Calculated properties

When In4Te2SeS (Fmm2) (-1% biaxial strain in the (010) plane) is calculated with PET-OMat-S (machine-learned potential), the strain energy is 0.996 meV per atom and the average in-plane stress (tensile positive) is -0.518 GPa.

When Si3Ge3N8 (Pm) (-0.5% biaxial strain in the (001) plane) is calculated with PBE, the strain energy is 0.766 meV per atom and the average in-plane stress (tensile positive) is -1.979 GPa.

We ran PW91 on Sc2InGaO6 (R3) (+0.5% biaxial strain in the (0001) plane) and found that its strain energy is 0.483 meV per atom and its average in-plane stress (tensile positive) is 1.671 GPa.

When MnFePd3Co3 (P2/m) (+4.5% biaxial strain in the (010) plane, other dimensions held) is calculated with PET-OMat-S (machine-learned potential), the strain energy is 45.31 meV per atom and the average in-plane stress (tensile positive) is 11.21 GPa.